Calculated properties

LaPd3Se4(211) surface in Pm-3n | DFT (r2SCAN) | surface formation energy: 0.67 J/m^2
InRe4C14O14I3(012) surface in P-1 | r²SCAN+rVV10 (remark: perhaps lowered by a distortion) | surface formation energy: 0.07 J/m^2
CsCl-type thallous iodide(111) surface in Pm-3m | r²SCAN+rVV10 | surface formation energy: 0.27 J/m^2
Mn5Ga(11-1) surface in C2/m | DFT (r2SCAN) | surface formation energy: 1.67 J/m^2
YZr4N4(110) surface in I4/m | DFT (r2SCAN) | surface formation energy: 1.91 J/m^2
CsZnTl4(031) surface in Immm | RPBE (remark: perhaps lowered by a distortion) | surface formation energy: 0.07 J/m^2
Ca2ZrO4(100) surface in Pbca | DFT (r2SCAN) | surface formation energy: 1.14 J/m^2
MgTa2O6 (magnesium ditantalate) in P42/mnm, (110) face | DFT (r2SCAN) | surface formation energy: 1.05 J/m^2